First-principles data

Q: What does PBEsol give for Ca₂LaNbO₆ (R3, rhombohedral)?
A: The softest optical mode frequency at q = 0 (negative if unstable) is 133.5 cm^-1, the relative permittivity εr (electronic contribution, averaged over directions) is 4.541, the orientationally averaged refractive index in the long-wavelength limit is 2.131 and the optical birefringence (extraordinary minus ordinary) is -0.049.

Q: What does HSE06 give for InFeB2O6 (R-3) (-2% uniaxial strain along [11-20]) (remark: not the ground state)?
A: The softest optical mode frequency at q = 0 (negative if unstable) is 177.5 cm^-1.

Task: estimate the PBEsol result for BaRh2Si (R-3m).
Answer: softest optical mode frequency at q = 0 (negative if unstable) 62.65 cm^-1, phonon contribution to the basal-plane electrical resistivity at 300 K 24.62 micro-ohm cm, c-axis ρe-ph at 300 K 34.69 micro-ohm cm, electron-phonon coupling constant λ 0.317 and mean free path le of conduction electrons at 300 K 6.860 nm

Q: What does PBEsol give for ScZrN₂ (P4/mmm, tetragonal) (-1.5% uniaxial strain along [110])?
A: The softest optical mode frequency at q = 0 (negative if unstable) is 242.4 cm^-1.

Q: What does PBEsol give for hcp gold (-0.5% uniaxial strain along [11-20])?
A: The softest optical mode frequency at q = 0 (negative if unstable) is 37.80 cm^-1.

Experimentally, Ca3SiO5 (alite) has a refractive index of 1.718 (at 589 nm). Experimentally, Ca3SiO5 (hatrurite, R3m) has a size of the birefringence of 0.006 (at 589 nm, approximate value, natural mineral).
Task: estimate the PBEsol result for tricalcium silicate (Ca₃SiO₅) (P-43m, cubic).
Answer: softest optical mode frequency at q = 0 (negative if unstable) 140.4 cm^-1, relative permittivity εr (electronic contribution, averaged over directions) 3.366, orientation-averaged phonon thermal conductivity at 300 K 3.993 W/m·K, directionally averaged lattice thermal conductivity at 300 K without isotope scattering 4.005 W/m·K, orientationally averaged refractive index in the long-wavelength limit 1.835 and optical birefringence (extraordinary minus ordinary) 0.000

Task: estimate the r2SCAN result for YHf₂N₃ (P-3m1, trigonal) (+1% uniaxial strain along [0001]).
Answer: softest optical mode frequency at q = 0 (negative if unstable) 98.67 cm^-1

Task: estimate the r2SCAN result for Zr3FeO (Pm-3m) (remark: not the ground state).
Answer: softest optical mode frequency at q = 0 (negative if unstable) 130.2 cm^-1